Simulation summary

## SrTaP2Br [Ima2]
PET-OMAD-S (machine-learned potential) results
formation energy from the elements: -0.9 eV atom⁻¹

## trigonal tellurium [P3121]
DFT-LDA results
softest optical mode frequency at q = 0 (negative if unstable): 81.29 cm⁻¹

## scandium yttrium aluminum oxide ScYAl2O6 [P4/mmm]
MACE-MPA-0 (machine-learned potential) results
remark: without LO-TO splitting
highest-frequency Γ mode without LO–TO splitting: 841 cm⁻¹

## ordered AlP0.5As0.5 [C2]
PET-MAD-S 1.6 (machine-learned potential) results
mean atomic volume: 22 Å3/atom

## NbAlCoNi [Pmmm], on the lattice of NbRuCoNi
DFT (PBEsol) results
average DOS within approximately ±0.2 eV of the Fermi level: 1.044 states/eV per atom
Fermi velocity averaged over the Fermi surface: 2.563 10⁵ m/s
largest local spin magnetic moment μ_spin: 0.000 μ_B

## ordered Si0.5Ge0.5 [Pmma]
DFT (PBEsol) results
d_max from Ge to its first coordination shell: 2.435 Å

## iron cobalt telluride FeCo2Te4 [C2/m]
DFT (PBE) results
net magnetic moment μ: 0.2 Bohr magnetons per atom

## YLuSe2F2 [R-3m], +1.6% biaxial strain in the (0001) plane, other dimensions held
HSE06@PBE results
calculated band gap: 2.9 eV

## AlB2N2P [P3m1]
MACE-MPA-0 (machine-learned potential) results
softest optical mode frequency at q = 0 (negative if unstable): 115.1 cm⁻¹

## rock-salt aluminum arsenide [Fm-3m]
DFT (PBEsol) results
bulk modulus K: 90 GPa
experiment: AlAs (F-43m): bulk modulus = 77.2 GPa

## zinc-blende mercuric telluride
SevenNet-0 (machine-learned potential) results
polycrystalline P-wave velocity: 2.446 km s⁻¹
vt (polycrystal): 1.077 km s⁻¹
Debye temperature from elastic constants: 108.6 K
experiment: longitudinal speed of sound = 2.76 km/s (298 K), Debye temperature = 142.8 K (from elastic constants, limit T to 0 K)

## HfWCSi [R3m], +1% uniaxial strain along [1-100]
DFT (PBEsol) results
average DOS within approximately ±0.2 eV of the Fermi level: 0.369 states/eV per atom
Fermi velocity averaged over the Fermi surface: 3.869 10⁵ m/s
strain energy per atom: 0.759 meV atom⁻¹
uniaxial stress (tension positive): 1.902 GPa

## MnGaSe2I [P2/m]
PET-OMat-S (machine-learned potential) results
mean atomic volume: 28 Å3/atom

## InAlPSb [Pmm2], +2% biaxial strain in the (001) plane, other dimensions held
revPBE+D3(BJ) results
strain energy per atom: 8.644 meV atom⁻¹
average of the two in-plane principal stresses (tension taken as positive): 2.524 GPa

## orthorhombic LaInO3 [Pnma], +1.5% uniaxial strain along [010], other dimensions held
DFT (PBE) results
average nearest-neighbor distance: 2.241 Å
shortest O–X distance (X in the first shell): 2.190 Å
d_max from O to its first coordination shell: 2.501 Å

## rock-salt TiC [Fm-3m]
PW91 results
remark: without LO-TO splitting
highest-frequency Γ mode without LO–TO splitting: 511 cm⁻¹